Calculations on the Fe-Al compound Fe9Al in P4/nmm with r2SCAN (remark: the magnetic order is undecided) yield a net moment of 0.00 μB per atom. With r²SCAN+rVV10, we obtain for La11Se (lanthanum selenide) in P4/nmm a net moment of 0.01 μB per atom. With r²SCAN+U, we obtain for Cd1 Fe16 Ge7 O32 in Cm (remark: the magnetic order is undecided) a net moment of 0.61 μB per atom. With r2SCAN, we obtain for O5 Sb1 V1 in P212121 a net moment of 0.00 μB per atom. Calculations on As4P7 in C2/c with vdW-DF3-opt2 yield a net moment of 0.00 μB per atom. With r2SCAN, we obtain for Mg7VO8 in Fm-3m a net moment of 0.00 μB per atom. Calculations on Ca4Ga7AlO16 (calcium gallium aluminum oxide) in P21 with r2SCAN yield a net moment of 0.00 μB per atom. Calculations on Cr4GaB4 (chromium gallium boride) in P-4m2 with r2SCAN yield a net moment of 0.00 μB per atom. Calculations on Mg9Al2P8 (magnesium aluminum phosphide) in Cc with r2SCAN yield a net moment of 0.00 μB per atom. With r²SCAN+rVV10, we obtain for CaCdSe2 in I41/amd a net moment of 0.00 μB per atom. With r2SCAN, we obtain for the Rh-Al compound RhAl2 in Fm-3m a net moment of 0.00 μB per atom. With r²SCAN+rVV10, we obtain for As4 Mg9 Te6 Zn3 in P3m1 a net moment of 0.00 μB per atom.